Simulation summary

a single H adatom on bare anatase TiO2(101)
functional: PBEsol
remark: the same calculation in r2SCAN+rVV10 missed its lab check on barriers
hopping diffusion barrier in the easiest direction: 0.573 eV
hopping diffusion barrier in the second easiest direction: 1.137 eV

single W adatom on Cu(111) with Mg in a quarter of its top layer
functional: PBEsol
remark: not checked against measurements; functionals disagree on its spin; the added element's arrangement is assumed
hopping diffusion barrier in the easiest direction: 0.945 eV
barrier for exchange with a surface atom: 0.752 eV

single Sb adatom on bare CoSi2(111), ending in a Si-Co-Si trilayer
functional: r²SCAN+rVV10
remark: this method missed its lab check on barriers
hopping diffusion barrier in the easiest direction: 0.595 eV

lone Pt atom adsorbed on Ru(0001) with both in-plane lattice constants expanded by 3%
functional: RPBE
remark: not checked against measurements
hopping diffusion barrier in the easiest direction: 0.387 eV

a single Os adatom on Hf(0001)
functional: r²SCAN+rVV10
remark: this method missed its lab check on barriers; the program warned about an electronic state; the slab's magnetism may be an artefact
hopping diffusion barrier in the easiest direction: 0.242 eV

isolated Zr adatom on a 1T-ZrS$_{2}$ monolayer
functional: HSE06//r²SCAN+rVV10
remark: the same calculation in r2SCAN+rVV10 missed its lab check on barriers; the program warned about an electronic state; may depend on the cell and k-mesh; assumes that the spin changes freely along the path
hopping diffusion barrier in the easiest direction: 1.118 eV

Ta/MgO(100) (single adatom, bare surface)
functional: rev-vdW-DF2
remark: the same calculation in r2SCAN+rVV10 missed its lab check on barriers; functionals disagree on its spin
hopping diffusion barrier in the easiest direction: 0.700 eV

a single F adatom on bare NiAl(110)
functional: r²SCAN+rVV10
remark: this method missed its lab check on barriers
hopping diffusion barrier in the easiest direction: 0.092 eV
hopping diffusion barrier in the second easiest direction: 0.991 eV

isolated platinum atom adsorbed on pristine monoclinic HfO$_{2}$(-111)
functional: PBEsol
remark: the same calculation in r2SCAN+rVV10 missed its lab check on barriers; the adatom is metastable, as it's lower once it enters or rearranges the surface
hopping diffusion barrier in the easiest direction: 1.096 eV

a single Ag adatom on Pt(111) under 1.5% of biaxial tension
functional: PBEsol
remark: not checked against measurements
hopping diffusion barrier in the easiest direction: 0.143 eV

Sn adatom on Rh(111)
functional: RPBE
remark: the same calculation in r2SCAN+rVV10 missed its lab check on barriers
hopping diffusion barrier in the easiest direction: 0.110 eV

a single Ge adatom on TiN(111), with a full layer of NH in the places of the next N
functional: rev-vdW-DF2
remark: the same calculation in r2SCAN+rVV10 missed its lab check on barriers; an idealized termination
hopping diffusion barrier in the easiest direction: 0.550 eV